First-principles data

r2SCAN predicts that Pd4Cu5Zn (R3m) has a volume of 13.0 Å³ per atom.

r2SCAN, with faces that a learned potential relaxed and DFT didn't predicts that CaCoGe (P4/nmm) has a formation energy of a 5 nm particle, from slabs that a learned potential relaxed and DFT didn't of -0.272 eV per atom.

r2SCAN predicts that Y6RuO12 (R-3) has a formation energy of -3.28 eV per atom.

a learned potential, on a structure that the potential relaxed and DFT didn't gives Ti3Nb2PtB8 (Pmmm) a volume by a learned potential, on a structure that it relaxed and DFT didn't of 9.76 Å³ per atom, a formation energy by a learned potential, on a structure that it relaxed and DFT didn't of -0.907 eV per atom and an energy above rivals by a learned potential, on a structure that it relaxed and DFT didn't of 57 meV per atom.

r2SCAN predicts that the (100) surface plane of Li8Ag31AuF40 (P1) has a surface energy of 0.55 J/m².

r2SCAN predicts that the (011) surface plane of LuAgSe2 (Pnma) has a surface energy of 0.53 J/m².

HSE06 predicts that Na2SO4 (P6222) has a calculated least direct gap of 6.43 eV.

r2SCAN+rVV10 predicts that Ga2Al4As6H (P1) has a density of 4.08 g/cm³, a cohesive energy of 3.57 eV/atom and a states at Fermi level of 0.165 per eV per atom.